Computed values

We ran r2SCAN meta-GGA on orthorhombic H8La2Sr (Immm, orthorhombic) and found that its average atomic basin volume of strontium from Bader analysis is 18.0 Å3, its average atomic basin volume of lanthanum from Bader analysis is 20.3 Å3 and its average atomic basin volume of hydrogen from Bader analysis is 9.5 Å3.
We ran r²SCAN+rVV10 on monoclinic C9H15NO7 (Cc, monoclinic) and found that its average atomic basin volume of carbon from Bader analysis is 6.6 Å3, its average atomic basin volume of hydrogen from Bader analysis is 4.5 Å3, its average atomic basin volume of oxygen from Bader analysis is 16.9 Å3 and its average atomic basin volume of nitrogen from Bader analysis is 11.9 Å3.
When orthorhombic Ag6BaY5 (Cmmm, orthorhombic) is calculated with r2SCAN meta-GGA, the average atomic basin volume of barium from Bader analysis is 26.3 Å3, the average atomic basin volume of yttrium from Bader analysis is 17.9 Å3 and the average atomic basin volume of silver from Bader analysis is 31.1 Å3.
When monoclinic Co3La4O10 (P2_1/c, monoclinic) is calculated with r²SCAN+U, the average atomic basin volume of lanthanum from Bader analysis is 17.6 Å3, the average atomic basin volume of cobalt from Bader analysis is 7.6 Å3 and the average atomic basin volume of oxygen from Bader analysis is 11.8 Å3.
We ran r²SCAN+rVV10 on triclinic C23H32O6 (P1, triclinic) and found that its average atomic basin volume of carbon from Bader analysis is 8.0 Å3, its average atomic basin volume of hydrogen from Bader analysis is 5.8 Å3 and its average atomic basin volume of oxygen from Bader analysis is 16.7 Å3.
We ran r2SCAN meta-GGA on tetragonal AuGa3La (I-4m2, tetragonal) and found that its average atomic basin volume of lanthanum from Bader analysis is 22.8 Å3, its average atomic basin volume of gold from Bader analysis is 24.7 Å3 and its average atomic basin volume of gallium from Bader analysis is 18.0 Å3.
When HfZrPd2Cu2Al2 (P-4m2) is calculated with r2SCAN meta-GGA, the average atomic basin volume of hafnium from Bader analysis is 13.2 Å3, the average atomic basin volume of zirconium from Bader analysis is 13.4 Å3, the average atomic basin volume of palladium from Bader analysis is 22.4 Å3, the average atomic basin volume of copper from Bader analysis is 16.2 Å3 and the average atomic basin volume of aluminum from Bader analysis is 10.7 Å3.
When orthorhombic GdTe6U (Amm2, orthorhombic) is calculated with r²SCAN+rVV10, the average atomic basin volume of gadolinium from Bader analysis is 18.4 Å3, the average atomic basin volume of uranium from Bader analysis is 22.3 Å3 and the average atomic basin volume of tellurium from Bader analysis is 33.9 Å3.